## Ga2PAs (C2), Se replacing P (site 3 of 3), sublattice concentration 1/9
SevenNet-0 (machine-learned potential) results
substitutional energy: -0.3 eV

## Mo3TaS6Se2 (Pm), Br replacing S (site 2 of 6), sublattice concentration 1/12
DFT (PBE) results
remark: doubtful: it includes the strain energy of another functional's geometry
substitutional energy: 0.1 eV